DFT results

- In1 Li1 O2 [I41/amd], +3% biaxial strain in the (001) plane, other dimensions held: r²SCAN+rVV10 E(ε) − E(0) 18.61 meV atom⁻¹, mean in-plane stress σ∥ (positive = tensile) 8.856 GPa